When RbCrF₄ (space group #123) is calculated with DFT-HSE06, the narrowing of the HSE06 gap on aligning the spins is 0.97 eV and the HSE06 gap with parallel spins is 4.02 eV.
When RbK₂SmV₂O₈ (space group #164) is calculated with r²SCAN+rVV10 (remark: 4f levels left out), the theoretical least direct gap is 3.89 eV.
We ran DFT-PBE on KYbH3 (space group Pnma) and found that its formation energy is -0.33 eV per atom.
We ran DFT-r2SCAN on Hg2Nb3TeS6 (space group P-62m) and found that its formation energy is -0.91 eV per atom.
When CsCaSb (space group #194) is calculated with r²SCAN+rVV10, the density is 3.63 g/cm³, the energy above competing phases is 236 meV/atom and the cohesive energy is 2.72 eV/atom.
We ran DFT-r2SCAN on Eu3Ag2 (space group P4/mbm) and found that its largest atomic moment is 7.05 μB, its magnetisation is 1.70 T, its size of the spin polarisation at Fermi level is 43 % and its lead of parallel spins over the best other order is 19 meV per magnetic atom.
We ran DFT-r2SCAN on KGd(SeO₄)₂ (space group #164) and found that its largest atomic moment is 6.85 μB, its magnetisation is 0.38 T and its lead of parallel spins over the best other order is 0.0 meV per magnetic atom.
When K4NaAs2 (space group R-3m) is calculated with DFT-HSE06, the theoretical band gap is 0.00 eV.
We ran DFT-r2SCAN on BeCO₃ (space group #28) and found that its volume is 10.2 Å³ per atom.
When Rb3NiO2(O2)2 (space group P-1) is calculated with r²SCAN+U, the density is 3.45 g/cm³ and the energy above competing phases is 31 meV/atom.
When CaBe₄CdAs₄ (space group #164) is calculated with DFT-r2SCAN, the electronic permittivity by r2SCAN is 10.94.
We ran r²SCAN+rVV10 on PbGeTe₂ (space group #8) and found that its shear modulus is 21 GPa and its Young's modulus is 53 GPa.